{"compound": "Tl4Al3Si3O12F", "space_group": "#218", "method": "HSE06 hybrid DFT", "calculated least direct gap [eV]": 5.16}